First-principles data

## ilmenite-type LiNbO3 (space group R-3)
r2SCAN+rVV10 results
density: 4.48 g/cm³
energy above competing phases: 36 meV/atom
cohesive energy: 6.19 eV/atom
observed: LiNbO3 (trigonal, R3c): density = 4.64 g/cm³ (X-ray density)

## I<sub>5</sub>K<sub>2</sub>Rb<sub>3</sub> (space group C2/m)
r²SCAN results
formation energy: -1.68 eV per atom

## Eu2ZrNb2O10 (space group C2/c)
r²SCAN results
volume: 12.5 Å³ per atom

## kesterite-type Ag<sub>2</sub>GeSe<sub>4</sub>Zn
r2SCAN+rVV10 results
magnetic moment: 0.00 μB per atom